| Crystal | System | Theory | Remark | Bader charge on the attacked La atom [e] | Bader charge q(O) of the leaving atom [e] |
|---|---|---|---|---|---|
| a-La2Si2O7 | reaction La-O + H2S → La-SH + H-O of one molecule with one La-O bond, at one 2.43 Å bond picked as typical, with the attacked La bonded to 6 O, and the leaving O to 1 Si and 2 La at angles of 116° and 136° to the bond, before the molecule comes | r²SCAN+rVV10 | a learned potential made the glass | 2.23 | -1.54 |